Calculated properties

At the ωB97X-D3(BJ) level, gaseous MoOCl(OiPr) (name: chloro(isopropoxo)oxomolybdenum) shows a zero-point energy of 2.800 eV.

According to RPBE//rev-vdW-DF2, the MoF5 adsorbate on the Si termination of hexagonal MoSi2(10-11) (remark: the same calculation in rev-vdW-DF2 missed its lab check; the surface itself rearranges) has an adsorption energy (negative if bound) of -0.93 eV and a formation energy (against Mo(s), HF(g) and H2(g)) of -1.60 eV.

According to PBE0-D3(BJ), the gas-phase reaction Nb(OEt)5 + HF → NbF(OEt)4 + EtOH (remark: not checked against measurements) has a reaction enthalpy at 298 K of -41.4 kJ/mol and a reaction entropy at 298 K and 1 bar of 44 J/(mol K).

At the RPBE level, the fcc Cu(001) / bcc W(001) junction (written bottom/top, 8:5 surface unit cells matched, mismatch strain up to 0.5%, each crystal twisted by 18° from the previous one (close-packed rows)) (remark: the same calculation in r2SCAN missed its lab check; an idealized interface) shows a work of adhesion (between the lower Cu and the upper W) of 2.88 J/m².

At the transition-state theory on r²SCAN+rVV10 level, the reaction PhPO3H2 → C6H6O3P* + H* (by O-H scission; PhPO3H2 = phenylphosphonic acid) on bare Ru(0001) surface (1.01 nm² periodic slab, gas held at 10 Pa) (remark: this method missed its lab check on sticking probabilities) shows a Arrhenius activation energy of the reaction from the adsorbed state (250 °C) of 0.08 eV, a log10 of the prefactor of the reaction from the adsorbed state in s⁻¹ (250 °C) of 12.6, a log10 of the rate constant of the reaction from the adsorbed state in s⁻¹ (250 °C) of 11.8, a log10 of the reverse rate constant in s⁻¹ (250 °C) of -0.3 and a log10 of the reaction probability per collision (250 °C) of 0.0.

At the LAK on r²SCAN geometries level, an O atom (neighbours Zn at 1.91 Å (which has 4 O), Zn at 1.94 Å (4 O), Zn at 1.95 Å (3 O), Zn at 2.09 Å (4 O); 3.51 Å from the defect) at an O vacancy (charge +1; the missing O was bonded to 4 Zn; nearest metals Zn at 1.9 Å, Zn at 2.1 Å, Zn at 2.3 Å, Zn at 3.1 Å and In at 3.5 Å) in amorphous mixed oxide of indium, gallium and zinc in the atomic proportions 1:1:4 (remark: a learned potential made the glass; this form is never the stable one in HSE06) shows a net s spin on the atom (in its PAW sphere) of 0.003 electrons and a net p spin on the atom (in its PAW sphere) of 0.040 electrons.

At the ωB97M-V/C-PCM//B3LYP-D4 level, the aqueous cleavage of the Si-Si bond of Si(SiH3)2(OH)-SiH3 (a cluster model of silicon) by F⁻ (1 further explicit water, etchant at 1 mol/L, associative path) (remark: this method missed its lab check; B3LYP-D4 and ωB97M-V disagree, so the saddle may be misplaced; with so few waters the separated reactants lie too high, so the etchant seems too reactive) shows a Gibbs energy barrier at 25 °C (largest rise from the reactants or any minimum reached first) of 25.1 kJ/mol and a log10 of the Eyring rate per bond in s⁻¹ (25 °C, 1 mol/L of etchant) of 8.4.

At the r²SCAN+rVV10//rev-vdW-DF2 level, cyclo[CCHCHCHCHCH](ads) → cyclo[CCCHCHCHCH](ads) + H(ads) over Si-terminated Mo3Si (110) (remark: the same calculation in rev-vdW-DF2 missed its lab check) shows an activation barrier from the adsorbed reactant of 0.85 eV.